Cr3GeN [P-42_1m, no. 113], (2 1 0) facet by r²SCAN => surface formation energy 1.5 J m-2
Hf5Y3N8 [R-3m, no. 166], neutral nitrogen vacancy defect, N-rich limit by r²SCAN => energy of formation 4.1 eV